Within HSE06-D3(BJ) on r²SCAN+rVV10 geometries, a bilayer of α-In2Se3-type Ga2Te3 (fourfold side up) on α-In2Se3-type Ga2Te3 (fourfold side down) midway between AbBcA BaCcB and AbBcA CbAaC stacking (sites lettered from the bottom, anions in capitals) (remark: not checked against measurements; a layer's own planes slip at some shifts, so it may keep its form only by symmetry; sensitive to the layer spacing, which this method didn't relax) is found to have an energy difference relative to the AbBcA BaCcB stacking configuration of 38.60 meV per unit cell.
a bilayer of α-In2Se3-type In2S3 (fourfold side up) on α-In2Se3-type In2S3 (fourfold side down) in AbBcA AcBbA stacking (at -4% biaxial strain, sites lettered from the bottom, anions in capitals) was studied in optB86b-vdW (remark: not checked against measurements; a layer's own planes slip at some shifts, so it may keep its form only by symmetry), where its energy difference relative to the AbBcA BaCcB stacking configuration equals 80.44 meV per unit cell and its perpendicular distance between facing atomic planes of neighbouring layers equals 3.640 Å.